DFT results

1. Sr2MgSi2 (P4/mbm, tetragonal): r2SCAN mass density 3.14 g/cm^3, decomposition energy (negative if stable) 128 meV per atom, cohesive energy 3.30 eV per atom, density of states at the Fermi energy 0.53 per eV per atom
2. GeSb2Te (R3m, rhombohedral): r2SCAN+rVV10 net magnetic moment μ 0.00 μB/atom
3. CaSc4O6 (Cmcm, orthorhombic): r2SCAN mass density 4.12 g/cm^3, decomposition energy (negative if stable) 50 meV per atom, cohesive energy 6.66 eV per atom, density of states at the Fermi energy 0.32 per eV per atom
4. K2MnBAsO6 (P21): r2SCAN+U shear modulus 17 GPa, elastic modulus (E) 45 GPa